First-principles data

formula & space group & case & method & remark & result \\
\hline
AgCoPdO4 & Imma & - & r²SCAN+U & - & single-axis rms displacement u$_{rms}$ (Ag, 298 K) 0.092 Å; single-axis rms displacement u$_{rms}$ (Co, 298 K) 0.060 Å; single-axis rms displacement u$_{rms}$ (Pd, 298 K) 0.060 Å; single-axis rms displacement u$_{rms}$ (O, 298 K) 0.074 Å \\
SrCuP & P63/mmc & electrons & HSE06+SOC & - & Seebeck coefficient at 600 K and a carrier concentration of 1e+18 cm⁻³ 34 uV/K; Seebeck coefficient at 600 K and a carrier concentration of 1e+19 cm⁻³ -362 uV/K; Seebeck coefficient at 600 K and a carrier concentration of 1e+20 cm⁻³ -245 uV/K; Seebeck coefficient at 600 K and a carrier concentration of 1e+21 cm⁻³ -90 uV/K \\
double perovskite TiNiLa$_{2}$O$_{6}$ & - & at 300 K & r²SCAN+U & - & lattice thermal conductivity 4.2 W/(m K); κ$_{lat}$ without phonon-isotope scattering 4.2 W/(m K); phonon thermal conductivity for a grain size of 100 nm 2.6 W/(m K); lattice thermal diffusivity 1.5 mm²/s; heat capacity at constant volume (C$_{v}$) 2.74 MJ/(m³ K); heat-capacity-weighted anharmonic linewidth (% of frequency) 2.9 \\
PtAg$_{2}$F$_{6}$ & R$\bar{3}$, no. 148 & holes & HSE06+SOC & The holes are so heavy that they may hop rather than move in bands, which the calculation assumes & Seebeck coefficient at 900 K and a carrier concentration of 1e+18 cm⁻³ 937 uV/K; Seebeck coefficient at 900 K and a carrier concentration of 1e+19 cm⁻³ 738 uV/K; Seebeck coefficient at 900 K and a carrier concentration of 1e+20 cm⁻³ 540 uV/K; Seebeck coefficient at 900 K and a carrier concentration of 1e+21 cm⁻³ 342 uV/K \\